First-principles data

crystal & case & method & directional harmonic mean hole mass ⟨1/m_h*⟩⁻¹ [m₀] & strain energy [meV/atom] & applied uniaxial stress (σ > 0 for tension) [GPa] \\
\hline
epsilon-In2S3 & +0.75% uniaxial strain along [0001] & r2SCAN & 0.709 & 0.371 & 0.708 \\